Calculated properties

We ran r2SCAN+rVV10 on RbGeI3 (Pnma) and found that its conduction-band effective mass along b is 0.21 m_0, its me*[100] is 0.98 m_0 and its electron effective mass along c is 42 m_0.

When Ni3Au5 (Cmmm) is calculated with r2SCAN meta-GGA, the volume is 15.0 Å³/atom.

When InWO4Cl (C2/m, No. 12) is calculated with r2SCAN + spin-orbit coupling, the spin-splitting energy ΔE (VB) is 0.00 meV, the linear-in-k valence-band spin-splitting parameter is 0.00 eV Å, the spin splitting ΔCB is 0.00 meV and the conduction band spin splitting parameter αc is 0.00 eV Å.

When SrPt2S4 (P21/m) is calculated with r2SCAN meta-GGA, the volume is 21.5 Å³/atom.

We ran r2SCAN+rVV10 on Rb2PoBr2Cl4 (I4/m, No. 87) and found that its occupation n_4p per Rb atom is 6.0, its normalized first moment of the occupied Rb 4p projected density of states about the VBM is -9.14 eV, its occupation n_6p per Po atom is 2.5, its occupation n_4p per Br atom is 5.5, its normalized first moment of the occupied Br 4p projected density of states about the VBM is -1.27 eV and its occupation n_3p per Cl atom is 5.5.

When TiRhIrCu (F-43m, No. 216) is calculated with r2SCAN meta-GGA, the imaginary part of the dielectric constant due to interband transitions at 0.5 eV is 83, the imaginary part of the dielectric constant due to interband transitions at 0.75 eV is 30, the imaginary part of the dielectric constant due to interband transitions at 1 eV is 17, the imaginary part of the dielectric constant due to interband transitions at 1.25 eV is 29, the imaginary part of the dielectric constant due to interband transitions at 1.5 eV is 43 and the imaginary part of the dielectric constant due to interband transitions at 2 eV is 34.

When Sr2NiIrO6 (P1, No. 1) is calculated with r2SCAN+U shifted to the HSE06 gap, the theoretical excess of the optical onset over the energy gap is 0.04 eV, the energy at which direct absorption first reaches 10 per micrometre is 2.39 eV, the optical absorption coefficient for vertical transitions at a wavelength of 589 nm is 3.1 per μm and the limiting efficiency of a 0.5-micrometre-thick solar cell based on the direct absorption spectrum is 21.9 %.

We ran r2SCAN+rVV10 on K4Pu3ZrSe8 (R-3m, No. 166) and found that its occupation n_3p per K atom is 6.0, its EF-referenced center of mass of the occupied K 3p partial DOS is -15.05 eV, its occupation n_6d per Pu atom is 2.0, its occupation n_5f per Pu atom is 5.4, its EF-referenced center of mass of the occupied Pu 5f partial DOS is -1.06 eV and its occupation n_4d per Zr atom is 2.6.